- Ti2N2O [Cmc21]: PBE (remark: doubtful) directional harmonic mean hole mass ⟨1/mh*⟩⁻¹ 1.833 m_0
- 2H-WTe2 [P63/mmc]: PBE (remark: doubtful: it includes the strain energy of another functional's geometry) heat of formation 0.02 eV per atom; vs experiment: WTe2 (Pmn21): formation enthalpy -38 kJ/mol (single crystal, 298.15 K, fluorine combustion calorimetry)